MgCp2 adsorbed on Si0.5Ge0.5(100), with OH on each dimer's Si and H on its Ge, on alternate sides of the row, adsorbed without dissociation, 0.82/nm²
functional: r2SCAN+rVV10
remark: one random arrangement of the alloy
Bader net charge on the adsorbed molecule or its fragments: 0.05 e
vacuum-level change caused by the adsorbate: 0.31 eV

Si2H6 adsorbed on Si-terminated MnP-type RhSi(011) (axes b < a < c) precovered with 4.4 PF3 per nm², 1.58 nm² surface supercell
functional: rev-vdW-DF2
remark: an adsorbed state may be short-lived
net adsorbate charge (Bader partitioning of the electron density): 0.04 e
Δφ on adsorption: 0.00 eV
harmonic ν_max of the adsorbate: 2168 cm-1

InMe3 adsorbed on α-cristobalite SiO2(101) with 4.9 Cl per nm², adsorbed without dissociation, 0.61/nm²
functional: r2SCAN+rVV10
Bader net charge on the adsorbed molecule or its fragments: 0.01 e
vacuum-level change caused by the adsorbate: -0.02 eV

adsorbed CHCC on Hf/N-terminated HfN(100)
functional: rev-vdW-DF2
net adsorbate charge (Bader partitioning of the electron density): -1.59 e
adsorption-induced work function shift Δφ for a surface area of 1.03 nm² per adsorbate: 0.78 eV
harmonic ν_max of the adsorbate: 2965 cm-1

atomic Cl adsorbed on Si-terminated NbSi2(10-12) precovered with 13.7 O per nm², 1.53 nm² cell
functional: rev-vdW-DF2
remark: the surface itself rearranges; the layer rearranges into a lower form than its reference; the layer has a lower arrangement that the search missed; may include a further rebuilding of the surface
net adsorbate charge (Bader partitioning of the electron density): -0.73 e
Δφ on adsorption: 0.03 eV
harmonic ν_max of the adsorbate: 384 cm-1

PH₃ precursor or reactant on an unpassivated α-Al₂O₃(1-102) surface, adsorbed without dissociation, 0.82/nm²
functional: r2SCAN+rVV10
Bader net charge on the adsorbed molecule or its fragments: 0.02 e
vacuum-level change caused by the adsorbate: -0.56 eV

HBr/diamond(111) with 1 ML of H atop the surface C atoms, adsorbed without dissociation, 1.14/nm²
functional: r2SCAN+rVV10
Bader net charge on the adsorbed molecule or its fragments: -0.02 e
vacuum-level change caused by the adsorbate: 0.35 eV

cyclo[CCHCHCHCH] adsorbed on Si-terminated PtSi(011) (axes b < a < c) precovered with 12.7 Pt per nm², 1.58 nm² surface supercell
functional: rev-vdW-DF2
remark: the surface itself rearranges; the layer rearranges into a lower form than its reference; an adsorbed state may be short-lived; the layer is metastable
net adsorbate charge (Bader partitioning of the electron density): -0.19 e
Δφ on adsorption: -0.46 eV
harmonic ν_max of the adsorbate: 3124 cm-1

BH₂ adsorbed on the Rh (100) facet
functional: rev-vdW-DF2
net adsorbate charge (Bader partitioning of the electron density): 0.05 e
adsorption-induced work function shift Δφ for a surface area of 1.16 nm² per adsorbate: 0.01 eV
harmonic ν_max of the adsorbate: 1302 cm-1

SiMe4 adsorbed on a free monolayer of WS2, adsorbed without dissociation, 0.72/nm²
functional: r2SCAN+rVV10
Bader net charge on the adsorbed molecule or its fragments: 0.00 e
vacuum-level change caused by the adsorbate: -0.04 eV

atomic H adsorbed on Si-terminated NiSi2(111) precovered with 5.2 CH2CHCH2 per nm², 1.15 nm² cell
functional: rev-vdW-DF2
remark: the surface itself rearranges; the layer has a lower arrangement that the search missed; the search may have missed a lower arrangement of the layer
net adsorbate charge (Bader partitioning of the electron density): -0.66 e
Δφ on adsorption: -0.03 eV
harmonic ν_max of the adsorbate: 1939 cm-1

Al(CH3CH(CH2)CH3)3 adsorbed on Al/Sc-terminated Al3Sc(111) precovered with 2.0 Me-amd per nm², 2.03 nm² cell, Me-amd: N,N'-dimethylacetamidinate
functional: rev-vdW-DF2
net adsorbate charge (Bader partitioning of the electron density): -0.46 e
Δφ on adsorption: -0.03 eV
harmonic ν_max of the adsorbate: 3024 cm-1

SiH₄* on acac-precovered CoSi(100) (mixed Co–Si termination, 2.6 acac ligands/nm²), 1.56 nm² cell, acac: acetylacetonate
functional: rev-vdW-DF2
net adsorbate charge (Bader partitioning of the electron density): -0.04 e
Δφ on adsorption: 0.06 eV
harmonic ν_max of the adsorbate: 2116 cm-1

SiMe4 adsorbed on bare In0.5Ga0.5As(110), adsorbed without dissociation, 0.69/nm²
functional: r2SCAN+rVV10
remark: the alloy is an ordered stand-in
Bader net charge on the adsorbed molecule or its fragments: -0.02 e
vacuum-level change caused by the adsorbate: -0.30 eV

SiH₃SiH₂SiH₂ on Si-terminated TaSi₂(10-12) with a preadsorbed N(CH₃)₂ density of 3.9 × 10¹⁴ cm⁻², 1.53 nm² surface supercell
functional: rev-vdW-DF2
remark: the surface itself rearranges; the layer rearranges into a higher form than its reference, and a lower one may exist; an adsorbed state may be short-lived
net adsorbate charge (Bader partitioning of the electron density): -0.82 e
Δφ on adsorption: 0.27 eV
harmonic ν_max of the adsorbate: 2204 cm-1

CH₂C(O)CHC surface species on a Ni₂Al₃(10-11) slab with aluminum termination
functional: rev-vdW-DF2
net adsorbate charge (Bader partitioning of the electron density): -3.73 e
adsorption-induced work function shift Δφ for a surface area of 1.21 nm² per adsorbate: -0.02 eV
harmonic ν_max of the adsorbate: 3045 cm-1

Mo((CH3)3CN)2 adsorbed on Si-terminated Mo5Si3(110)
functional: rev-vdW-DF2
net adsorbate charge (Bader partitioning of the electron density): -1.06 e
adsorption-induced work function shift Δφ for a surface area of 1.68 nm² per adsorbate: -0.77 eV
harmonic ν_max of the adsorbate: 3026 cm-1

NiCp2 adsorbed on Ni/Si-terminated NiSi(111) precovered with 3.9 I per nm², 1.54 nm² surface supercell
functional: rev-vdW-DF2
net adsorbate charge (Bader partitioning of the electron density): -0.93 e
Δφ on adsorption: -0.33 eV
harmonic ν_max of the adsorbate: 3156 cm-1

adsorbed SiHCH₃ on Si/Ti-terminated Ti₅Si₃(0001)
functional: rev-vdW-DF2
remark: the program warned about an electronic state
net adsorbate charge (Bader partitioning of the electron density): -0.81 e
adsorption-induced work function shift Δφ for a surface area of 1.44 nm² per adsorbate: -0.07 eV
harmonic ν_max of the adsorbate: 3035 cm-1

adsorbed Ru(PF₃)₂ on the mixed Ru/Si-terminated (110) surface of CsCl-type RuSi with a precoverage of 6.2 P atoms per nm², 0.97 nm² surface supercell
functional: rev-vdW-DF2
remark: the surface itself rearranges; the layer rearranges into a higher form than its reference, and a lower one may exist
net adsorbate charge (Bader partitioning of the electron density): -0.01 e
Δφ on adsorption: 0.11 eV
harmonic ν_max of the adsorbate: 856 cm-1

atomic Ti adsorbed on Al-terminated γ-TiAl(110) precovered with 15.3 Al per nm², 1.37 nm² surface supercell
functional: rev-vdW-DF2
net adsorbate charge (Bader partitioning of the electron density): 0.66 e
Δφ on adsorption: -0.11 eV
harmonic ν_max of the adsorbate: 163 cm-1

GaEt3 adsorbed on Si(110), with one H on each top Si atom, coverage 0.80 per nm², intact
functional: r2SCAN+rVV10
Bader net charge on the adsorbed molecule or its fragments: -0.03 e
vacuum-level change caused by the adsorbate: 0.06 eV

adsorbed HCO on Ir(111) with preadsorbed CH₂CHCH₂ at 2.9 per nm², 1.03 nm² surface supercell
functional: rev-vdW-DF2
net adsorbate charge (Bader partitioning of the electron density): -0.35 e
Δφ on adsorption: 0.08 eV
harmonic ν_max of the adsorbate: 2840 cm-1

CH2C(CH2)NH2 adsorbed on Al/Cu-terminated η2-CuAl(001) (axes b < c < a)
functional: rev-vdW-DF2
net adsorbate charge (Bader partitioning of the electron density): -0.76 e
adsorption-induced work function shift Δφ for a surface area of 1.23 nm² per adsorbate: -0.51 eV
harmonic ν_max of the adsorbate: 3533 cm-1

Zn(C2H5)2 adsorbed on Mo(110) precovered with 5.3 Br per nm², 1.12 nm² cell
functional: rev-vdW-DF2
remark: the layer rearranges into a higher form than its reference, and a lower one may exist
net adsorbate charge (Bader partitioning of the electron density): -0.26 e
Δφ on adsorption: -0.20 eV
harmonic ν_max of the adsorbate: 3001 cm-1

methyl alcohol adsorbed on an uncovered rhenium (0001) surface, adsorbed without dissociation, 0.95/nm²
functional: r2SCAN+rVV10
Bader net charge on the adsorbed molecule or its fragments: 0.01 e
ΔΦ: -0.78 eV

adsorbed HCOOH on Me-amd-precovered (2.4 nm⁻²) Ru(10-15), 1.69 nm² cell, Me-amd: N,N'-dimethylacetamidinate
functional: rev-vdW-DF2
net adsorbate charge (Bader partitioning of the electron density): -0.13 e
Δφ on adsorption: -0.19 eV
harmonic ν_max of the adsorbate: 2964 cm-1

CHC on (010)-oriented ScSi with a mixed Sc/Si terminating layer (crystal axes chosen so that c < a < b)
functional: rev-vdW-DF2
net adsorbate charge (Bader partitioning of the electron density): -1.96 e
adsorption-induced work function shift Δφ for a surface area of 1.16 nm² per adsorbate: 0.30 eV
harmonic ν_max of the adsorbate: 2909 cm-1

NF₃ adsorbed on bare hexagonal La₂O₃(0001), adsorbed without dissociation, 0.83/nm²
functional: r2SCAN+rVV10
remark: at best metastable, as a reacted form is lower in r2SCAN+rVV10
Bader net charge on the adsorbed molecule or its fragments: -0.02 e
vacuum-level change caused by the adsorbate: -0.01 eV

C2H6 adsorbed on amorphous HfO2 with 6.7 F per nm², coverage 0.84 per nm², intact
functional: r2SCAN+rVV10
remark: one small patch, and a learned potential made the glass; the surface is metastable, as it has a lower form
Bader net charge on the adsorbed molecule or its fragments: 0.01 e
vacuum-level change caused by the adsorbate: -0.26 eV

HCl(ads) on Si-terminated t-WSi₂(112) (O precoverage = 14.5 nm⁻²), 1.24 nm² surface supercell
functional: rev-vdW-DF2
remark: the surface itself rearranges; an adsorbed state may be short-lived; only a state on top of the layer, and a chemisorbed one may have been missed; the layer has a lower arrangement that the search missed; may include a further rebuilding of the surface
net adsorbate charge (Bader partitioning of the electron density): 0.00 e
Δφ on adsorption: 0.15 eV
harmonic ν_max of the adsorbate: 2729 cm-1

SiH3(NMe2) adsorbed on bare tetragonal W2N(001), of the β-Mo2N type, adsorbed without dissociation, 0.68/nm²
functional: r2SCAN+rVV10
remark: partly dissociated, with a bond stretched by over 18%; the surface is metastable, as it has a lower form; at best metastable, as a reacted form is lower in r2SCAN+rVV10
Bader net charge on the adsorbed molecule or its fragments: -0.50 e
ΔΦ: -0.15 eV